Calculated properties

Calculations on a single indium adatom on a bare GaAs(110) surface (no chemical reaction with the support) with rev-vdW-DF2 (remark: the same calculation in r2SCAN+rVV10 missed its lab check) yield a binding energy against the free atom (positive if bound) of 1.91 eV.